Crystal; Space group; System; Theory; Remark; Result
CuSeO4; P21/m; at 600 K; r2SCAN meta-GGA; -; "lattice contribution to the thermal conductivity along a within one grain of size 100 nm 2.1 W/mK; intragrain lattice thermal conductivity along b for a grain size of 100 nm 1.5 W/mK; grain-interior phonon thermal conductivity parallel to c at 100 nm grain size 1.2 W/mK"
SrMoF7; P21; -; r²SCAN+U; without LO-TO splitting; highest optical phonon frequency at Γ 641 cm^-1
AgAlTe2; I-42d; -; r²SCAN + spin-orbit coupling; -; relaxation-time-normalized electrical conductivity of the undoped crystal at 900 K 0.00019 ×10¹⁸ per Ω m s
VW3Se8; P-6m2; -; r²SCAN+rVV10; without LO-TO splitting; highest optical phonon frequency at Γ 361 cm^-1
KLi3Fe(C2O4)3; C2/c; -; r²SCAN+U; -; "vibrational Helmholtz energy A_vib at 50 K 106 meV atom⁻¹; vibrational Helmholtz energy A_vib at 100 K 104 meV atom⁻¹; vibrational Helmholtz energy A_vib at 200 K 95 meV atom⁻¹; vibrational Helmholtz energy A_vib at 298 K 79 meV atom⁻¹; vibrational Helmholtz energy A_vib at 600 K 1 meV atom⁻¹; vibrational Helmholtz energy A_vib at 1000 K -152 meV atom⁻¹"
RbMnO4; Pnma; holes; HSE06 + spin-orbit coupling; The holes are so heavy that they may hop rather than move in bands, which the calculation assumes; "(PF/τ)_max (300 K) 9.2 ×10¹⁰ W/(m K² s); (PF/τ)_max (600 K) 13 ×10¹⁰ W/(m K² s); (PF/τ)_max (900 K) 14 ×10¹⁰ W/(m K² s)"
MgGeO3 ilmenite; -; electron carriers; HSE06 + spin-orbit coupling; -; "(PF/τ)_max (300 K) 2.4 ×10¹⁰ W/(m K² s); (PF/τ)_max (600 K) 6.8 ×10¹⁰ W/(m K² s); (PF/τ)_max (900 K) 12 ×10¹⁰ W/(m K² s)"
CuIn3P2Te2; P-4m2; electron carriers; HSE06 + spin-orbit coupling; -; "Seebeck coefficient S at T = 600 K and doping concentration 1e+18 cm⁻³ -272 μV K⁻¹; Seebeck coefficient S at T = 600 K and doping concentration 1e+19 cm⁻³ -115 μV K⁻¹; Seebeck coefficient S at T = 600 K and doping concentration 1e+20 cm⁻³ -80 μV K⁻¹"
HfS3; Cmcm; electron carriers; r²SCAN + spin-orbit coupling; -; "(PF/τ)_max (300 K) 9.3 ×10¹⁰ W/(m K² s); (PF/τ)_max (600 K) 30 ×10¹⁰ W/(m K² s); (PF/τ)_max (900 K) 60 ×10¹⁰ W/(m K² s)"
Ho2SiO4S; Pbcm; at 600 K; r2SCAN meta-GGA; -; "size of cubic forces relative to harmonic forces in per cent for classical thermal motion 19; Γ_4ph as a percentage of Γ_total for heat-carrying phonons 8; percentage contribution of tunneling to thermal conductivity 23"
AgB4O6F; C2; -; r2SCAN meta-GGA; -; "max. EO coefficient rij 1.38 pm/V; largest product of the cubed refractive index and the Pockels coefficient 6.02 pm/V; largest n³r divided by the dielectric constant along the field 1.14 pm/V"
NaScSi2O6 pyroxene; -; at 300 K; r2SCAN meta-GGA; -; "frequency at which the normalised accumulated lattice thermal conductivity reaches 50% 82 cm^-1; frequency at which the normalised accumulated lattice thermal conductivity reaches 90% 379 cm^-1"